Within the study of adsorption in BEEF-vdW (on RPBE's structures), the Nb3Se4(10-10) surface (No. 176) (slab: large) is found to have a σ_BEEF-vdW(ΔE_ads(H)) of 0.09 eV, a σ_BEEF-vdW(ΔE_ads(Cl)) of 0.13 eV and a BEEF-vdW error estimate for the adsorption energy of hydrogen relative to that of chlorine of 0.09 eV.